Relaxed structures from a DFT study of interstitial Nb inside the layer in free-standing monolayer 2H-MoS2

They can include metastable forms and reference structures, such as a clean host or a free molecule. Learned potentials proposed many of the starting structures, and made any amorphous part.

A slab (Mo36NbS72, charge -1), relaxed in rev-vdW-DF2:
109
Lattice="19.0201 0 0 -9.5101 16.4719 0 0 0 19" pbc="T T F"
S -0.001 2.177 7.713
S -7.624 15.383 7.71
S 7.627 15.385 7.713
S 3.153 1.821 7.932
S 6.339 1.835 7.874
S 9.51 1.835 7.867
S 12.682 1.835 7.875
S 15.866 1.822 7.933
S -1.607 4.636 7.885
S 1.606 4.636 7.885
S 4.758 4.573 7.875
S 7.926 4.577 7.869
S 11.094 4.576 7.869
S 14.263 4.573 7.876
S -3.173 7.338 7.859
S 0 7.346 7.857
S 3.173 7.338 7.859
S 6.343 7.319 7.868
S 9.51 7.32 7.869
S 12.677 7.319 7.868
S -4.741 10.055 7.858
S -1.579 10.069 7.853
S 1.581 10.069 7.853
S 4.743 10.055 7.859
S 7.929 10.065 7.875
S 11.091 10.065 7.874
S -6.299 12.763 7.883
S -3.147 12.799 7.855
S 0.001 12.806 7.853
S 3.149 12.799 7.856
S 6.3 12.764 7.884
S 9.51 12.83 7.932
S -4.692 15.546 7.883
S 4.694 15.546 7.885
S -1.568 15.551 7.857
S 1.57 15.551 7.858
Mo 0.003 0.001 8.413
Mo 7.928 2.748 9.437
Mo 11.092 2.748 9.437
Mo -3.186 5.53 9.44
Mo 0 5.548 9.444
Mo 3.187 5.53 9.439
Mo 6.344 5.492 9.437
Mo 9.51 5.491 9.436
Mo 12.677 5.492 9.438
Mo -4.752 8.238 9.431
Mo 4.753 8.238 9.432
Mo 7.926 8.232 9.437
Mo 11.095 8.232 9.437
Mo -1.583 8.253 9.429
Mo 1.584 8.253 9.429
Mo -6.314 10.947 9.438
Mo 6.315 10.948 9.439
Mo -3.154 10.974 9.428
Mo 0.001 10.982 9.425
Mo 3.155 10.974 9.429
Mo -4.705 13.698 9.442
Mo -1.571 13.717 9.427
Mo 1.572 13.717 9.428
Mo 4.706 13.698 9.443
Mo -3.128 16.467 9.437
Mo 0.001 16.469 9.43
Mo 3.129 16.467 9.439
Mo 4.76 2.748 9.451
Mo 14.26 2.749 9.452
Mo -1.577 2.832 9.473
Mo 1.576 2.832 9.472
Mo 9.511 10.976 9.451
Mo -7.846 13.69 9.47
Mo 7.847 13.691 9.472
Mo -6.27 16.421 9.47
Mo 6.271 16.423 9.472
Nb 0.001 0 10.684
S 3.168 1.828 10.999
S 6.352 1.831 11.009
S 9.51 1.829 11.001
S 12.668 1.831 11.01
S 15.852 1.83 11
S 4.762 4.585 11.01
S 7.928 4.577 11.004
S 11.092 4.577 11.004
S 14.258 4.585 11.01
S -1.614 4.669 11.014
S 1.614 4.668 11.014
S -3.172 7.349 11.006
S 3.172 7.348 11.006
S 6.34 7.321 11.002
S 9.51 7.318 11.004
S 12.681 7.322 11.002
S 0 7.362 11.01
S -4.732 10.051 11.005
S -1.577 10.072 11
S 1.577 10.072 11
S 4.733 10.051 11.006
S 7.921 10.056 11.01
S 11.101 10.056 11.009
S -6.273 12.74 11.012
S 6.275 12.741 11.014
S -3.134 12.791 11.008
S 0 12.803 10.999
S 3.135 12.792 11.009
S 9.511 12.813 10.999
S -4.66 15.535 11.012
S -1.56 15.545 11.004
S 1.561 15.545 11.005
S 4.661 15.536 11.013
S 0 2.267 11.29
S -7.546 15.337 11.288
S 7.548 15.339 11.289
